MgMn2F6 in P42/mnm was studied in r²SCAN+U, where its E(VB) − E(VB−1) in the spin channel of the valence-band maximum equals 0.00 eV.